RuAl (ruthenium aluminide) [Pm-3m, #221], random substitution of aluminum by tantalum, 2.8 per 100 lattice sites, or 6% of the Al sites
functional: r²SCAN on PBEsol geometries
N(EF): 0.74 states/(eV atom)

Mo [Im-3m], free-standing 1.18 nm thick (111) film, 13 atomic layers, with 5.8 F atoms/nm² adsorbed in an ordered layer on the top face
functional: PBEsol on rescaled r²SCAN geometries
DOS(EF) normalised by the number of atoms in the conductor: 0.657 states/(eV atom)

ZrSi2 (zirconium disilicide) [Cmcm, #63], freestanding 0.84-nm-thick (110)-oriented thin film, 14 atomic layers, both faces Si-terminated and cut 0.37 Å above the next Si layer
functional: PBEsol on rescaled r²SCAN geometries
N(EF): 0.406 states/(eV atom)

Ru (ruthenium metal) [P63/mmc, #194], random substitution of ruthenium by iodine, 6.2 per 100 lattice sites
functional: LDA on PBEsol geometries
N(EF): 0.88 states/(eV atom)

Pd2Al3 [P-3m1], free-standing 1.2 nm diameter [2-1-10] nanowire, 30 atoms per repeat, as Al18Pd12
functional: r²SCAN
N(EF): 0.331 states/(eV atom)